Calculations on cyclo[C(CHCH)CCHCHCH]* + O* → cyclo[C(CCH)CCHCHCH]* + OH* on Ir(211) with optB88-vdW//rev-vdW-DF2 (remark: not checked against measurements) yield a reaction energy (each species adsorbed separately) of 0.01 eV.
With r²SCAN, we obtain for the F interstitial in the (011) twin boundary of TiSi₂ with the C54 structure (most stable interstitial site, one solute atom per 1.13 nm², with a the shortest axis and c the longest) (remark: not checked against measurements) a segregation energy from an interstitial site in bulk TiSi2 (negative if bound) of -1.11 eV.
Calculations on yttrium and tantalum co-doped tetragonal-phase Hf₀.₅Zr₀.₅O₂ (P42/nmc), at 6.25% and 6.25% of cation sites, respectively (zero stress, one Hf₁₄Zr₁₄Y₂Ta₂O₆₄ special quasirandom structure (SQS)) with PBEsol (remark: not checked against measurements) yield a shortest edge of the pseudocubic cell of 5.067 Å, a middle edge of the pseudocubic cell of 5.077 Å and a longest edge of the pseudocubic cell of 5.179 Å.
With r²SCAN + SOC + Boltzmann transport with a constant relaxation time, we obtain for Heusler Ni₂TiGa (r2SCAN lattice parameters and atomic positions) (remark: the same calculation in r2SCAN missed its lab check on Hall coefficients for a constant mean free path; the lattice has imaginary phonons at 295 K in one or more functionals; the mean Hall coefficient's sign depends on the scattering that is assumed) an ordinary weak-field Hall coefficient at 295 K (negative if electron-like) of 0.568 ×10⁻¹⁰ m³/C.